Computed values

Task: estimate the DFT-LDA result for ZrTi4Nb3N8 in R3m.
Answer: electronic density of states near the Fermi level (within about 0.4 eV) 0.394 states/eV per atom

Task: estimate the DFT-LDA result for Pt2SSe3 in Pm (Pm order with 33% unlike pairs).
Answer: electronic density of states near the Fermi level (within about 0.4 eV) 0.293 states/eV per atom and energy relative to the ordered P2/m structure 2.484 meV per atom

Task: estimate the DFT (PBE) result for niobium cobalt nickel silicide (NbCo4Ni3Si4) in Pm, no. 6.
Answer: electronic density of states near the Fermi level (within about 0.4 eV) 0.809 states/eV per atom

Q: What does r2SCAN+D3(BJ) give for MoWP2I2 in Pmc2_1, no. 26 (-1% uniaxial strain along [001])?
A: The electronic density of states near the Fermi level (within about 0.4 eV) is 0.546 states/eV per atom, the strain energy Es is 1.103 meV per atom and the axial stress under uniaxial loading (tensile positive) is -1.185 GPa.

Task: estimate the rev-vdW-DF2 result for Au7Pd3Sn2Bi3 in P3m1 (on the lattice of Au7In3Sn2Bi3).
Answer: electronic density of states near the Fermi level (within about 0.4 eV) 0.415 states/eV per atom

Q: What does SCAN give for rhodium manganese sulfide (RhMnS4) in P2_1/c, no. 14 (remark: doubtful)?
A: The electronic density of states near the Fermi level (within about 0.4 eV) is 0.103 states/eV per atom.

Task: estimate the r2SCAN meta-GGA result for zeta-Mn2N.
Answer: electronic density of states near the Fermi level (within about 0.4 eV) 0.456 states/eV per atom, spin polarisation of the electronic states near the Fermi level -7.37 % and highest spin magnetic moment among all atomic sites 2.613 μ_B
In the lab, Mn2N (Pbcn) shows an ordered moment of 1.4 μB (ξ-Fe2N type, for Mn, 230 K, neutron diffraction).

Q: What does DFT (PBEsol) give for Hf8C3N3 in C2/m, no. 12 (-2% biaxial strain in the (001) plane)?
A: The electronic density of states near the Fermi level (within about 0.4 eV) is 0.424 states/eV per atom, the strain energy Es is 14.96 meV per atom and the average in-plane stress (tensile positive) is -9.307 GPa.

Q: What does r2SCAN meta-GGA give for tantalum niobium carbide (Ta6NbC7) in R-3m, no. 166 (at 6 GPa)?
A: The electronic density of states near the Fermi level (within about 0.4 eV) is 0.299 states/eV per atom.

Task: estimate the rev-vdW-DF2 result for TaC in P3m1.
Answer: electronic density of states near the Fermi level (within about 0.4 eV) 0.405 states/eV per atom

Task: estimate the DFT (PBEsol) result for NbMo5N6 in C2/m (+3% uniaxial strain along [001]).
Answer: electronic density of states near the Fermi level (within about 0.4 eV) 0.451 states/eV per atom, strain energy Es 16.96 meV per atom and axial stress under uniaxial loading (tensile positive) 17.94 GPa

Q: What does LAK give for Hf3ZrMoWN6 in R3?
A: The electronic density of states near the Fermi level (within about 0.4 eV) is 0.386 states/eV per atom.